First-principles data

- GaAg$_{2}$Sr$_{4}$ in R$\bar{3}$m: r2SCAN mean Bader charge on strontium atoms 1.23 e, mean Bader charge on silver atoms -1.67 e, mean Bader charge on gallium atoms -1.59 e
- Rb2Mg2InCl7 in I4/mmm: r2SCAN+rVV10 mean Bader charge on rubidium atoms 0.87 e, mean Bader charge on magnesium atoms 1.74 e, mean Bader charge on indium atoms 0.84 e, mean Bader charge on chlorine atoms -0.87 e
- MgYSi$_{2}$ in I4$_{1}$/amd: r2SCAN mean Bader charge on yttrium atoms 1.63 e, mean Bader charge on magnesium atoms 1.43 e, mean Bader charge on silicon atoms -1.53 e
- Li$_{12}$Cs$_{2}$Te$_{7}$ in P$\bar{3}$: r2SCAN+rVV10 mean Bader charge on cesium atoms 0.70 e, mean Bader charge on lithium atoms 0.88 e, mean Bader charge on tellurium atoms -1.71 e
- V$_{2}$MnS$_{4}$ in C2/m: r2SCAN mean Bader charge on manganese atoms 1.27 e, mean Bader charge on vanadium atoms 1.50 e, mean Bader charge on sulfur atoms -1.07 e
- NpAc$_{3}$K$_{4}$Te$_{8}$ in R$\bar{3}$m: r2SCAN+rVV10 mean Bader charge on potassium atoms 0.80 e, mean Bader charge on actinium atoms 1.91 e, mean Bader charge on neptunium atoms 1.72 e, mean Bader charge on tellurium atoms -1.33 e
- Na6ZnSi2 in C2/m: r2SCAN mean Bader charge on sodium atoms 0.76 e, mean Bader charge on zinc atoms -0.62 e, mean Bader charge on silicon atoms -1.96 e
- Zn$_{7}$Ir in Fm$\bar{3}$m: r2SCAN mean Bader charge on iridium atoms -1.04 e, mean Bader charge on zinc atoms 0.15 e
- VNaCs$_{2}$Se$_{4}$ in P2$_{1}$/m: r2SCAN+rVV10 mean Bader charge on cesium atoms 0.80 e, mean Bader charge on sodium atoms 0.85 e, mean Bader charge on vanadium atoms 1.46 e, mean Bader charge on selenium atoms -0.98 e
- Mg5Zn12Ga2 in C2/m: r2SCAN mean Bader charge on magnesium atoms 1.52 e, mean Bader charge on zinc atoms -0.62 e, mean Bader charge on gallium atoms -0.08 e
- Cu$_{3}$Te$_{2}$O$_{6}$F$_{2}$ in C2/m: r2SCAN+U+rVV10 mean Bader charge on copper atoms 1.30 e, mean Bader charge on tellurium atoms 2.35 e, mean Bader charge on oxygen atoms -1.17 e, mean Bader charge on fluorine atoms -0.78 e
- SnIn$_{4}$Sr in P6/mmm: r2SCAN mean Bader charge on strontium atoms 1.34 e, mean Bader charge on indium atoms -0.26 e, mean Bader charge on tin atoms -0.28 e
- Ag$_{2}$Pt$_{3}$Pd$_{3}$ in C2/m: r2SCAN mean Bader charge on palladium atoms 0.04 e, mean Bader charge on platinum atoms -0.19 e, mean Bader charge on silver atoms 0.22 e
- V$_{4}$GeC$_{2}$P in P$\bar{6}$m2: r2SCAN mean Bader charge on vanadium atoms 1.33 e, mean Bader charge on germanium atoms -0.77 e, mean Bader charge on carbon atoms -1.75 e, mean Bader charge on phosphorus atoms -1.07 e
- Sc$_{3}$PSe$_{2}$ in Immm: r2SCAN mean Bader charge on scandium atoms 1.64 e, mean Bader charge on phosphorus atoms -1.99 e, mean Bader charge on selenium atoms -1.46 e
- Bi$_{3}$Li$_{2}$KS$_{6}$ in C2/m: r2SCAN mean Bader charge on potassium atoms 0.79 e, mean Bader charge on lithium atoms 0.91 e, mean Bader charge on bismuth atoms 1.35 e, mean Bader charge on sulfur atoms -1.11 e
- VZrSi in I4/mmm: r2SCAN mean Bader charge on zirconium atoms 1.35 e, mean Bader charge on vanadium atoms 0.49 e, mean Bader charge on silicon atoms -1.84 e
- C$_{5}$H$_{18}$CeClO$_{10}$ in P$\bar{1}$: r2SCAN+rVV10 mean Bader charge on cerium atoms 2.33 e, mean Bader charge on hydrogen atoms 0.43 e, mean Bader charge on carbon atoms 0.68 e, mean Bader charge on oxygen atoms -1.27 e, mean Bader charge on chlorine atoms -0.75 e
- Au$_{2}$AgNi in P4/mmm: r2SCAN mean Bader charge on nickel atoms 0.37 e, mean Bader charge on silver atoms 0.21 e, mean Bader charge on gold atoms -0.29 e
- Al$_{2}$BaSb$_{2}$ in R$\bar{3}$m: r2SCAN+rVV10 mean Bader charge on barium atoms 1.26 e, mean Bader charge on antimony atoms -1.81 e
- ThGeS in I4/mmm: r2SCAN mean Bader charge on thorium atoms 2.01 e, mean Bader charge on germanium atoms -0.71 e, mean Bader charge on sulfur atoms -1.31 e
- V$_{4}$ZnS$_{8}$ in F$\bar{4}$3m: r2SCAN mean Bader charge on zinc atoms 0.96 e, mean Bader charge on vanadium atoms 1.57 e, mean Bader charge on sulfur atoms -0.90 e
- Cs2LiAmCl6 in Fm-3m: r2SCAN+rVV10 mean Bader charge on cesium atoms 0.88 e, mean Bader charge on lithium atoms 0.92 e, mean Bader charge on americium atoms 1.99 e, mean Bader charge on chlorine atoms -0.78 e
- ICl in P2$_{1}$/c: r2SCAN+rVV10 mean Bader charge on iodine atoms 0.41 e, mean Bader charge on chlorine atoms -0.41 e
- Ni$_{3}$ScGe$_{2}$ in P6$_{3}$/mmc: r2SCAN mean Bader charge on scandium atoms 1.62 e, mean Bader charge on nickel atoms -0.28 e, mean Bader charge on germanium atoms -0.39 e
- GaRu$_{6}$Nb$_{5}$ in C2/m: r2SCAN mean Bader charge on niobium atoms 1.17 e, mean Bader charge on ruthenium atoms -1.03 e, mean Bader charge on gallium atoms 0.31 e
- InRbI$_{3}$ in P$\bar{1}$: r2SCAN+rVV10 mean Bader charge on rubidium atoms 0.84 e, mean Bader charge on indium atoms 0.81 e, mean Bader charge on iodine atoms -0.55 e
- Sc7BCl12 in R3: r2SCAN mean Bader charge on scandium atoms 1.69 e, mean Bader charge on boron atoms -2.52 e, mean Bader charge on chlorine atoms -0.77 e
- Al3BC3 in P63cm: r2SCAN mean Bader charge on aluminum atoms 2.39 e, mean Bader charge on boron atoms 1.96 e, mean Bader charge on carbon atoms -3.05 e
- HfCuSi in I4/mmm: r2SCAN mean Bader charge on hafnium atoms 1.46 e, mean Bader charge on copper atoms -0.31 e, mean Bader charge on silicon atoms -1.15 e
- SnSe5 in C2/m: r2SCAN+rVV10 mean Bader charge on tin atoms 1.35 e, mean Bader charge on selenium atoms -0.27 e
- Ag$_{5}$IO$_{6}$ in R$\bar{3}$c: r2SCAN mean Bader charge on silver atoms 0.65 e, mean Bader charge on iodine atoms 3.47 e, mean Bader charge on oxygen atoms -1.12 e